DFT results

zirconium niobium chromium carbide ZrNb2CrC4 (R3m), (11-20) facet, 6.3 Å film by DFT-PBEsol -> work function 3.91 eV
strontium iridium oxide Sr3IrO6 (C2/m) by DFT (LDA) (remark: doubtful: it includes the strain energy of another functional's geometry) -> energy of formation -2.52 eV/atom